DFT results

compound	symmetry	system	theory	result
orthorhombic CuGa₄	#65	-	r²SCAN	elastic constant (C44) 1.4 GPa; elastic constant (C55) 34.8 GPa; elastic constant (C66) 22.5 GPa
tetragonal Pt₄SbSr₂Zn₃	#115	121Sb Mössbauer spectrum	r²SCAN	isomer shift against InSb (Sb) 1.35 mm/s; quadrupole coupling (Sb) 1.85 mm/s; field gradient Vzz (Sb) -4.21 ×10²¹ V/m²; field gradient's asymmetry (Sb) 0.00
orthorhombic GePdTe₄	#36	-	r²SCAN+rVV10	energy of formation -0.15 eV per atom
SrMgZrPt2	I-4m2	-	r²SCAN	mean Bader charge (Sr) 1.39 e; mean Bader charge (Mg) 1.51 e; mean Bader charge (Zr) 1.47 e; mean Bader charge (Pt) -2.18 e
monoclinic AuCu₆Zn₂	#12	-	r²SCAN	interband ε2 (0.5 eV) 65; interband ε2 (0.75 eV) 16; interband ε2 (1 eV) 6.5; interband ε2 (1.25 eV) 3.7; interband ε2 (1.5 eV) 2.2; interband ε2 (2 eV) 2.0
monoclinic Ag₂Ba₃Ga₄	#12	-	r²SCAN	permittivity at 633 nm (ε1) -6.0; permittivity at 633 nm (ε2) 11
rhombohedral At₂HPr	#160	-	r²SCAN+rVV10	nearest neighbours (Pr–H) 2.42 Å; nearest neighbours (Pr–At) 3.32 Å
orthorhombic HfScY	#63	-	r²SCAN	mean interband ε2 from 800 to 2500 nm 33